First-principles data

Within r2SCAN on HSE06 geometries, Ge on Si's site next to O on C's site in 4H-SiC (P63mc) (4H polytype, charge +1, spin 1/2, on the hexagonal site of C and the quasi-cubic site of Si, about Cs symmetry, nucleus: Si with 4 C at 1.86 to 1.89 Å, 2.96 Å from the atom with the most spin) (remark: the isotropic part lacks core polarization) is found to have a ²⁹Si Fermi contact term of -17.9 MHz and a ²⁹Si anisotropic hyperfine parameter b (with A∥ = a + 2b) of -1.87 MHz.
A nearest-neighbor Ni_i–B_Si pair in diamond cubic elemental silicon (charge 0, spin 1/2, about Cs symmetry, nucleus: Si with 4 Si at 2.36 to 2.40 Å and 1 Ni at 2.77 Å, 2.77 Å from the atom with the most spin) was studied in DD-PBE0 on HSE06 geometries (remark: another electronic state than HSE06's; the isotropic part lacks core polarization), where its ²⁹Si Fermi contact term equals -1.16 MHz and its ²⁹Si anisotropic hyperfine parameter b (with A∥ = a + 2b) equals -1.90 MHz.